DFT results

## CaTiGe2O7 (C2)
r2SCAN shifted to the HSE06 gap results
direct optical absorption onset E_onset at 1 μm⁻¹: 5.06 eV
calculated absorption edge offset above E_g: 0.11 eV
direct optical absorption onset E_onset at 10 μm⁻¹: 5.25 eV
linear absorption coefficient (direct transitions, 589 nm): 0.00 per μm
ideal solar cell efficiency for a 0.5 μm thick absorber with direct absorption only: 0.0 %

## SbF4 (P21/c)
r2SCAN+rVV10 shifted to the HSE06 gap results
direct optical absorption onset E_onset at 1 μm⁻¹: 5.13 eV
calculated absorption edge offset above E_g: 0.24 eV
direct optical absorption onset E_onset at 10 μm⁻¹: 5.66 eV
linear absorption coefficient (direct transitions, 589 nm): 0.00 per μm
ideal solar cell efficiency for a 0.5 μm thick absorber with direct absorption only: 0.0 %

## Hf2ON2 (P1)
r2SCAN shifted to the HSE06 gap results
direct optical absorption onset E_onset at 1 μm⁻¹: 3.69 eV
calculated absorption edge offset above E_g: 0.61 eV
direct optical absorption onset E_onset at 10 μm⁻¹: 4.15 eV
linear absorption coefficient (direct transitions, 589 nm): 0.00 per μm
ideal solar cell efficiency for a 0.5 μm thick absorber with direct absorption only: 1.0 %

## C₆H₁₀Cl₂Cu₂N₂O₂ (C2/c, No. 15)
r2SCAN+rVV10 shifted to the HSE06 gap results
direct optical absorption onset E_onset at 1 μm⁻¹: 4.39 eV
calculated absorption edge offset above E_g: 0.15 eV
direct optical absorption onset E_onset at 10 μm⁻¹: 4.65 eV
linear absorption coefficient (direct transitions, 589 nm): 0.00 per μm
ideal solar cell efficiency for a 0.5 μm thick absorber with direct absorption only: 0.0 %

## AlHS (Pnnm, No. 58)
r2SCAN+rVV10 shifted to the HSE06 gap results
direct optical absorption onset E_onset at 1 μm⁻¹: 5.03 eV
calculated absorption edge offset above E_g: 0.63 eV
direct optical absorption onset E_onset at 10 μm⁻¹: 5.63 eV
linear absorption coefficient (direct transitions, 589 nm): 0.00 per μm
ideal solar cell efficiency for a 0.5 μm thick absorber with direct absorption only: 0.0 %

## PbBeGeO4 (Cm)
r2SCAN shifted to the HSE06 gap + spin-orbit coupling results
direct optical absorption onset E_onset at 1 μm⁻¹: 4.81 eV
calculated absorption edge offset above E_g: 0.04 eV
direct optical absorption onset E_onset at 10 μm⁻¹: 4.92 eV
linear absorption coefficient (direct transitions, 589 nm): 0.00 per μm
ideal solar cell efficiency for a 0.5 μm thick absorber with direct absorption only: 0.0 %

## Li₂CaNpBr₈ (P1̄, No. 2)
r2SCAN+rVV10 shifted to the HSE06 gap results
direct optical absorption onset E_onset at 1 μm⁻¹: 3.06 eV
calculated absorption edge offset above E_g: 0.20 eV
direct optical absorption onset E_onset at 10 μm⁻¹: 4.44 eV
linear absorption coefficient (direct transitions, 589 nm): 0.00 per μm
ideal solar cell efficiency for a 0.5 μm thick absorber with direct absorption only: 3.9 %

## CsTlTcF₆ (P4₂nm, No. 102)
r2SCAN shifted to the HSE06 gap results
direct optical absorption onset E_onset at 1 μm⁻¹: 5.34 eV
calculated absorption edge offset above E_g: 0.96 eV
direct optical absorption onset E_onset at 10 μm⁻¹: 6.29 eV
linear absorption coefficient (direct transitions, 589 nm): 0.00 per μm
ideal solar cell efficiency for a 0.5 μm thick absorber with direct absorption only: 0.0 %

## SrZnOTe (Pnma)
r2SCAN shifted to the HSE06 gap results
direct optical absorption onset E_onset at 1 μm⁻¹: 2.92 eV
calculated absorption edge offset above E_g: 0.10 eV
direct optical absorption onset E_onset at 10 μm⁻¹: 3.86 eV
linear absorption coefficient (direct transitions, 589 nm): 0.00 per μm
ideal solar cell efficiency for a 0.5 μm thick absorber with direct absorption only: 5.3 %

## Cd2SnCl8 (I-42m)
r2SCAN+rVV10 shifted to the HSE06 gap results
direct optical absorption onset E_onset at 1 μm⁻¹: 4.45 eV
calculated absorption edge offset above E_g: 0.02 eV
direct optical absorption onset E_onset at 10 μm⁻¹: 5.06 eV
linear absorption coefficient (direct transitions, 589 nm): 0.00 per μm
ideal solar cell efficiency for a 0.5 μm thick absorber with direct absorption only: 0.0 %

## C10H7BrN2 (P21/c)
r2SCAN+rVV10 shifted to the HSE06 gap results
direct optical absorption onset E_onset at 1 μm⁻¹: 4.09 eV
calculated absorption edge offset above E_g: 0.07 eV
direct optical absorption onset E_onset at 10 μm⁻¹: 4.33 eV
linear absorption coefficient (direct transitions, 589 nm): 0.00 per μm
ideal solar cell efficiency for a 0.5 μm thick absorber with direct absorption only: 0.0 %

## Na₂CrCl₄ (P2₁/c, No. 14)
r2SCAN+U shifted to the HSE06 gap results
direct optical absorption onset E_onset at 1 μm⁻¹: 3.54 eV
calculated absorption edge offset above E_g: 0.05 eV
direct optical absorption onset E_onset at 10 μm⁻¹: 6.04 eV
linear absorption coefficient (direct transitions, 589 nm): 0.00 per μm
ideal solar cell efficiency for a 0.5 μm thick absorber with direct absorption only: 0.9 %

## ZnGaCl4 (P-1)
r2SCAN+rVV10 shifted to the HSE06 gap results
direct optical absorption onset E_onset at 1 μm⁻¹: 4.39 eV
calculated absorption edge offset above E_g: 0.14 eV
direct optical absorption onset E_onset at 10 μm⁻¹: 4.99 eV
linear absorption coefficient (direct transitions, 589 nm): 0.00 per μm
ideal solar cell efficiency for a 0.5 μm thick absorber with direct absorption only: 0.0 %

## Cs₃PtH₅ (P4/mbm, No. 127)
r2SCAN shifted to the HSE06 gap results
direct optical absorption onset E_onset at 1 μm⁻¹: 3.99 eV
calculated absorption edge offset above E_g: 0.94 eV
direct optical absorption onset E_onset at 10 μm⁻¹: 4.14 eV
linear absorption coefficient (direct transitions, 589 nm): 0.00 per μm
ideal solar cell efficiency for a 0.5 μm thick absorber with direct absorption only: 0.3 %

## Li₂Ca₃PuO₆ (C2/m, No. 12)
r2SCAN shifted to the HSE06 gap results
direct optical absorption onset E_onset at 1 μm⁻¹: 3.65 eV
calculated absorption edge offset above E_g: 0.00 eV
direct optical absorption onset E_onset at 10 μm⁻¹: 5.77 eV
linear absorption coefficient (direct transitions, 589 nm): 0.00 per μm
ideal solar cell efficiency for a 0.5 μm thick absorber with direct absorption only: 0.4 %

## RbLiGa₂H₈ (R3̄, No. 148)
r2SCAN shifted to the HSE06 gap results
direct optical absorption onset E_onset at 1 μm⁻¹: 6.47 eV
calculated absorption edge offset above E_g: 0.28 eV
direct optical absorption onset E_onset at 10 μm⁻¹: 6.57 eV
linear absorption coefficient (direct transitions, 589 nm): 0.00 per μm
ideal solar cell efficiency for a 0.5 μm thick absorber with direct absorption only: 0.0 %

## Rb₄Mn₃F₁₀ (I4/mmm, No. 139)
r2SCAN+U shifted to the HSE06 gap results
direct optical absorption onset E_onset at 1 μm⁻¹: 6.71 eV
calculated absorption edge offset above E_g: 1.51 eV
direct optical absorption onset E_onset at 10 μm⁻¹: 7.74 eV
linear absorption coefficient (direct transitions, 589 nm): 0.00 per μm
ideal solar cell efficiency for a 0.5 μm thick absorber with direct absorption only: 0.0 %

## CoC₄O₄·4H₂O (C2/c, No. 15)
r2SCAN+U+rVV10 shifted to the HSE06 gap results
direct optical absorption onset E_onset at 1 μm⁻¹: 3.51 eV
calculated absorption edge offset above E_g: 0.10 eV
direct optical absorption onset E_onset at 10 μm⁻¹: 4.22 eV
linear absorption coefficient (direct transitions, 589 nm): 0.00 per μm
ideal solar cell efficiency for a 0.5 μm thick absorber with direct absorption only: 1.0 %

## alpha-Li₂MnSnS₄
r2SCAN shifted to the HSE06 gap results
direct optical absorption onset E_onset at 1 μm⁻¹: 3.26 eV
calculated absorption edge offset above E_g: 0.10 eV
direct optical absorption onset E_onset at 10 μm⁻¹: 3.56 eV
linear absorption coefficient (direct transitions, 589 nm): 0.00 per μm
ideal solar cell efficiency for a 0.5 μm thick absorber with direct absorption only: 2.6 %

## LaNiB₃O₇ (Cmme, No. 67)
r2SCAN+U shifted to the HSE06 gap results
direct optical absorption onset E_onset at 1 μm⁻¹: 5.29 eV
calculated absorption edge offset above E_g: 0.16 eV
direct optical absorption onset E_onset at 10 μm⁻¹: 6.04 eV
linear absorption coefficient (direct transitions, 589 nm): 0.00 per μm
ideal solar cell efficiency for a 0.5 μm thick absorber with direct absorption only: 0.0 %

## CsSnBrF₂ (Cm, No. 8)
r2SCAN+rVV10 shifted to the HSE06 gap results
direct optical absorption onset E_onset at 1 μm⁻¹: 4.90 eV
calculated absorption edge offset above E_g: 0.53 eV
direct optical absorption onset E_onset at 10 μm⁻¹: 5.08 eV
linear absorption coefficient (direct transitions, 589 nm): 0.00 per μm
ideal solar cell efficiency for a 0.5 μm thick absorber with direct absorption only: 0.0 %

## ZnSiF₆ (R3̄, No. 148)
r2SCAN shifted to the HSE06 gap results
direct optical absorption onset E_onset at 1 μm⁻¹: 9.36 eV
calculated absorption edge offset above E_g: 0.75 eV
direct optical absorption onset E_onset at 10 μm⁻¹: 9.84 eV
linear absorption coefficient (direct transitions, 589 nm): 0.00 per μm
ideal solar cell efficiency for a 0.5 μm thick absorber with direct absorption only: 0.0 %

## C₇H₁₂Cl₃NO₄ (P1̄, No. 2)
r2SCAN+rVV10 shifted to the HSE06 gap results
direct optical absorption onset E_onset at 1 μm⁻¹: 6.12 eV
calculated absorption edge offset above E_g: 0.12 eV
direct optical absorption onset E_onset at 10 μm⁻¹: 6.84 eV
linear absorption coefficient (direct transitions, 589 nm): 0.00 per μm
ideal solar cell efficiency for a 0.5 μm thick absorber with direct absorption only: 0.0 %

## C₈H₁₀Br₂MnN₄O₂ (C2/c, No. 15)
r2SCAN+rVV10 shifted to the HSE06 gap results
direct optical absorption onset E_onset at 1 μm⁻¹: 2.76 eV
calculated absorption edge offset above E_g: 0.01 eV
direct optical absorption onset E_onset at 10 μm⁻¹: 4.26 eV
linear absorption coefficient (direct transitions, 589 nm): 0.00 per μm
ideal solar cell efficiency for a 0.5 μm thick absorber with direct absorption only: 6.5 %